Computed values

DFT (r2SCAN) predicts that SiC [#186] (remark: signs depend on the cell's orientation) has a r51^el of 0.53 pm/V, a r13^el of 0.55 pm/V and a r33^el of -0.91 pm/V.